{"compound": "(311) body-centered cubic strontium surface", "system": "5.1 Å thick film", "method": "PBEsol", "work function [eV]": 2.49, "experiment": "Sr (Fm-3m): work function = 2.74 eV (approximate, photoelectric threshold)"}
{"compound": "(110) Ni3Sn2Bi2 surface", "space_group": "C2/m, No. 12", "system": "11.6 Å thick film", "method": "LDA", "work function [eV]": 4.41}
{"compound": "(100) Sc3CoC4 surface", "space_group": "Immm, No. 71", "system": "5.1 Å thick film", "method": "r2SCAN", "work function [eV]": 3.95}
{"compound": "(010) TiMoSi2 surface", "space_group": "P-6m2, No. 187", "system": "8.8 Å thick film", "method": "LDA", "work function [eV]": 3.96}
{"compound": "InSbTe3", "system": "neutral missing Te atom (v_Te) (next to 3 In and 3 Sb) in a sheet, supercell of 20 atoms", "method": "PBE", "remark": "doubtful", "work function [eV]": 4.33}
{"compound": "(010) RuPdGe2 surface", "space_group": "Pmn21, No. 31", "system": "11.6 Å thick film", "method": "HSE03", "work function [eV]": 4.83}
{"compound": "HfZr2N3", "space_group": "P-3m1", "system": "(10-10) surface, 5.6 Å film", "method": "r2SCAN", "work function [eV]": 3.76}
{"compound": "(001) orthorhombic iron ditelluride surface", "system": "9.7 Å thick film", "method": "PBEsol", "remark": "doubtful", "work function [eV]": 4.82}
{"compound": "(11-20) WC-type molybdenum monocarbide surface", "system": "4.3 Å thick film", "method": "PBEsol", "work function [eV]": 4.30, "experiment": "MoC (phase not stated): work function = 3.8 eV"}
{"compound": "BiSb3S3Te3", "system": "Mg substituting for Sb (site 2 of 3) in a sheet, 1 in 6", "method": "LDA", "remark": "doubtful", "work function [eV]": 5.66}
{"compound": "ordered HfSe0.5S0.5Te", "system": "ultrathin sheet", "method": "rSCAN", "work function [eV]": 4.84}
{"compound": "NbWSe4", "space_group": "C2/m, No. 12", "system": "ultrathin sheet, 2L", "method": "r2SCAN", "work function [eV]": 5.56}
{"compound": "Au3Cu", "system": "slab cut parallel to the (111) plane, approx. thickness 9 Å, Mg instead of the outermost Au", "method": "optB86b-vdW", "work function [eV]": 4.22}
{"compound": "(010) Fe2CoNi surface", "space_group": "Cm, No. 8", "system": "6.3 Å thick film", "method": "r2SCAN+rVV10", "work function [eV]": 4.25}
{"compound": "MgFeO2", "space_group": "R-3m", "system": "(11-20) surface, 8.9 Å film", "method": "PBEsol", "work function [eV]": 3.18}
{"compound": "(11-20) LiRh surface", "space_group": "P-6m2, No. 187", "system": "7.9 Å thick film", "method": "PBE", "work function [eV]": 3.44}
{"compound": "(11-20) MoRu surface", "space_group": "P-6m2, No. 187", "system": "6.8 Å thick film", "method": "revPBE", "work function [eV]": 4.08}
{"compound": "(110) RuNiAl2 surface", "space_group": "P4/mmm, No. 123", "system": "4.2 Å thick film", "method": "r2SCAN", "work function [eV]": 4.83}
{"compound": "CuCrSe2", "space_group": "R3m", "system": "(11-20) surface, 7.3 Å film", "method": "PBE", "work function [eV]": 4.60}
{"compound": "(010) ordered Zr0.5Ti0.5Si surface", "space_group": "P21/m, No. 11", "system": "7.4 Å thick film", "method": "PBEsol", "work function [eV]": 3.76}
{"compound": "(001) FeSi-type RuGe surface", "system": "12.0 Å thick film", "method": "PBE", "work function [eV]": 4.57}
{"compound": "Pt2GeSi", "system": "(100) film, about 7 Å thick (on the ordered crystal's own axes), with Ti for the outermost Ge", "method": "r2SCAN+SOC", "work function [eV]": 4.33}
{"compound": "TiNbO4", "system": "slab cut parallel to the (100) plane, ~10 Å thick ({110} of the parent tetragonal lattice), outermost O replaced by Se", "method": "AM05", "work function [eV]": 5.15}
{"compound": "(110) Nb2RuPt surface", "space_group": "P4/mmm, No. 123", "system": "4.0 Å thick film", "method": "PBEsol", "work function [eV]": 4.44}
{"compound": "FeB", "space_group": "Cmcm", "system": "(001) surface, 8.9 Å film", "method": "PBE", "work function [eV]": 4.80, "experiment": "FeB (Pnma): work function = 3.6 eV"}
{"compound": "(001) NiAsSe surface", "space_group": "P213, No. 198", "system": "8.8 Å thick film", "method": "PBE", "work function [eV]": 4.81}
{"compound": "(0001) dhcp lanthanum surface", "system": "21.2 Å thick film", "method": "revPBE", "work function [eV]": 3.05, "experiment": "La (P63/mmc): work function = 3.4 eV (polycrystal, preferred literature value)"}
{"compound": "(11-20) TaWN2 surface", "space_group": "P-6m2, No. 187", "system": "7.3 Å thick film", "method": "PBEsol", "work function [eV]": 4.61}
{"compound": "(010) ordered Mg0.25Zn0.75O surface", "space_group": "Amm2, No. 38", "system": "3.9 Å thick film", "method": "PBE+D3(BJ)", "remark": "doubtful: the cell's symmetry or starting geometry may have kept it from a lower structure", "work function [eV]": 5.19}
{"compound": "(010) TaVO4 surface", "space_group": "Cmmm, No. 65", "system": "13.5 Å thick film", "method": "PBE", "work function [eV]": 4.80}
{"compound": "(110) rocksalt hafnium carbide surface", "space_group": "Fm-3m, No. 225", "system": "6.5 Å thick film", "method": "LDA", "work function [eV]": 3.62, "experiment": "HfC (Fm-3m): work function = 3.47 eV (298 K)"}
{"compound": "SnCuO2", "space_group": "P4mm, No. 99", "system": "ultrathin sheet, 2L", "method": "PBEsol", "remark": "doubtful", "work function [eV]": 5.06}